Simulation summary

- Rh5Al (space group Cmmm), (100) surface, 11.3 Å film: HSE06 (remark: doubtful: it includes the strain energy of another functional's geometry) surface energy σ 2.47 J m-2
- CaYRhGa (space group Amm2), Pb substitutional on Ga, 25% Pb: r²SCAN+rVV10 electronic DOS in a window of about ±0.4 eV centered on the Fermi energy 0.666 states/eV per atom
- InAl5P2As4 (space group P3m1): vdW-DF2 calculated widest band gap in the vicinity of the Fermi level 0.958 eV, calculated energy of the lowest unoccupied state relative to the highest occupied state 0.958 eV
- YNi4Ga2Al (space group R-3m), (11-20) face, 4.0 Å film: r²SCAN WF 4.32 eV
- ZnO (space group P3m1), Cu substitutional on Zn, 1 in 18: PBEsol calculated energy of the lowest unoccupied state relative to the highest occupied state 0.000 eV
- La3Au2As4 (space group C2/m): HSE06 calculated E_gap 0.00 eV
- HfTi4N (space group P-1), neutral vacancy on the Ti sublattice (13-fold site), 36-atom cell: HISS electronic DOS in a window of about ±0.4 eV centered on the Fermi energy 0.503 states/eV per atom
- LaTaO4 (space group Cmc21), Pd substituting for Ta, 25% Pd: Hartree-Fock (remark: doubtful: the cells may be in different spin or electronic states, so their differences needn't come from the stated change) calculated widest band gap in the vicinity of the Fermi level 12.28 eV, calculated energy of the lowest unoccupied state relative to the highest occupied state 12.28 eV